strontium cadmium chloride Sr2CdCl6 in #162, at 1.5 GPa by PET-OMat-S+D3(BJ) (machine-learned potential) → lowest zone-center optical phonon frequency (negative if imaginary) -47.97 cm⁻¹
Cd3Hg3S4Te2 in #156 by DFT (PBEsol) → lowest zone-center optical phonon frequency (negative if imaginary) 13.95 cm⁻¹, κ_lat ⊥ c at 300 K 1.053 W/(m K)
Cs3TeF in #221 by DFT (PBEsol) → lowest zone-center optical phonon frequency (negative if imaginary) 31.98 cm⁻¹
Co7In in Fm-3m by HSEsol → lowest zone-center optical phonon frequency (negative if imaginary) 109.5 cm⁻¹
Al6P5As in #115, +0.8% [001] uniaxial strain by DFT (r2SCAN) → lowest zone-center optical phonon frequency (negative if imaginary) 83.14 cm⁻¹, average lattice thermal conductivity at 300 K 55.75 W/(m K), κ_lat ⊥ c at 300 K 65.12 W/(m K), κ_L along the c axis at 300 K 37.02 W/(m K), mean κ_lat of the monoisotopic crystal at T = 300 K 55.75 W/(m K)
calcium strontium silicide CaSrSi in #216 by PET-MAD-S 1.6+D3(BJ) (machine-learned potential) → lowest zone-center optical phonon frequency (negative if imaginary) 159.2 cm⁻¹, average lattice thermal conductivity at 300 K 6.462 W/(m K), mean κ_lat of the monoisotopic crystal at T = 300 K 6.514 W/(m K)
beryllium gallium aluminum telluride BeGaAlTe4 in #82, (001) plane strained biaxially by +1.6%, remaining dimensions unchanged by HISS+SOC → lowest zone-center optical phonon frequency (negative if imaginary) 75.20 cm⁻¹
Pt5Ge in C2/m by hybrid DFT (HSE06) → lowest zone-center optical phonon frequency (negative if imaginary) 32.97 cm⁻¹
ZrAlSe in P4/nmm by DFT (PBEsol) → lowest zone-center optical phonon frequency (negative if imaginary) 95.34 cm⁻¹
niobium carbide Nb2C in #164 by HISS → lowest zone-center optical phonon frequency (negative if imaginary) 170.8 cm⁻¹
NiSnF6 in R-3, -2% uniaxial strain along [0001] by DFT (PBEsol) → lowest zone-center optical phonon frequency (negative if imaginary) 122.7 cm⁻¹
strontium rhodium silicide SrRhSi3 in #107 by hybrid DFT (HSE06) → lowest zone-center optical phonon frequency (negative if imaginary) 144.5 cm⁻¹
Cd6SeTe5 in P-4m2 by DFT (PBEsol) → lowest zone-center optical phonon frequency (negative if imaginary) 26.36 cm⁻¹
lanthanum aluminum silicide LaAl2Si2 in #164, biaxially strained by +1% in the (0001) plane by hybrid DFT (HSE06) → lowest zone-center optical phonon frequency (negative if imaginary) 135.1 cm⁻¹
magnesium thallium sulfide MgTl2S4 in #166 by rVV10 → lowest zone-center optical phonon frequency (negative if imaginary) 21.69 cm⁻¹
intermetallic AgCu8 in #139 by EAM (force field) → lowest zone-center optical phonon frequency (negative if imaginary) 56.79 cm⁻¹